First-principles data

According to PET-OMat-S+D3(BJ) (machine-learned potential), an atomically thin sheet of ordered GaTe₀.₅S₀.₅ in P6₃mc (1 layer thick) has a formation energy of -0.38 eV per atom.
According to hybrid DFT (HSE06), GaAlS₃ in Pnma has a formation energy of -1.02 eV per atom.
According to hybrid DFT (HSE06), Ba₄PI₅ in C2/m has a formation energy of -1.91 eV per atom.
At the DFT (r2SCAN) level, LaAgMoWO₈ in I4̄ shows a formation energy of -2.44 eV per atom.
According to DFT-PBEsol, SrCaIrAuIn₄ in P1 has a formation energy of -0.50 eV per atom.
At the hybrid DFT (HSE06) level, ordered YSb₂O₄Br₀.₅Cl₀.₅ in I4/mmm (remark: doubtful: it includes the strain energy of another functional's geometry) shows a formation energy of -2.08 eV per atom.
According to mBEEF, La₃YSc₂O₆ in C2/m (remark: doubtful: it includes the strain energy of another functional's geometry) has a formation energy of -3.11 eV per atom.
According to DFT-PBEsol, Ta₃Nb₄Mn in P4/mmm has a formation energy of -0.01 eV per atom.
At the BEEF-vdW level, MgScHf in P4/nmm (remark: doubtful: it includes the strain energy of another functional's geometry) shows a formation energy of -0.02 eV per atom.
At the DFT-PBEsol level, Nb₄AlC₂As in P6̄m2 shows a formation energy of -0.65 eV per atom.
At the SevenNet-l3i5+D3(BJ) (machine-learned potential) level, CaS₂O₆ in R3 shows a formation energy of -1.79 eV per atom.
At the DFT (LDA) level, Sr₃Ag₉Zn₂ in Immm (remark: doubtful: it includes the strain energy of another functional's geometry) shows a formation energy of -0.16 eV per atom.
According to TM, ordered Zr₀.₇₅Ti₀.₂₅Te₂ in R3̄m (remark: doubtful: it includes the strain energy of another functional's geometry) has a formation energy of -0.87 eV per atom.
At the PET-MAD-S 1.6 (machine-learned potential) level, CsRbPdS₂ in Imm2 shows a formation energy of -1.07 eV per atom.
According to DFT (r2SCAN), ordered PbHgSe₀.₅S₁.₅ in P3m1 has a formation energy of -0.40 eV per atom.
According to DFT (r2SCAN), ordered Fr₂Sb₀.₅As₂.₅ in Cm has a formation energy of -0.52 eV per atom.
As measured, SiO2 (α-tridymite) has a formation enthalpy of -909.06 kJ/mol (298 K). According to DFT (LDA), keatite (SiO₂) in P4₃2₁2 (remark: doubtful: it includes the strain energy of another functional's geometry) has a formation energy of -3.15 eV per atom.
At the MS1 level, Cd2HgSSe2 in Cmc21 (remark: doubtful: it includes the strain energy of another functional's geometry) shows a formation energy of -0.46 eV per atom.
At the r2SCAN+D3(BJ) level, Ca₂MgTe₃ in Immm shows a formation energy of -1.60 eV per atom.
At the DFT-PBEsol level, ordered Fe₄NiIn₀.₅Ga₁.₅ in Pm shows a formation energy of -0.12 eV per atom.
At the r2SCAN+SOC level, YSc₅C₂ in C2/m shows a formation energy of -0.39 eV per atom.
According to hybrid DFT (HSE06), an atomically thin sheet of TaGaOCl₄ in C2 (1 layer thick) (remark: doubtful: it includes the strain energy of another functional's geometry) has a formation energy of -1.57 eV per atom.
At the DFT-PBEsol level, ordered ScIn₀.₈Ga₀.₂ in P4/mmm shows a formation energy of -0.53 eV per atom.
According to PET-OMat-S (machine-learned potential), La₄RuIr in Cmmm has a formation energy of -0.43 eV per atom.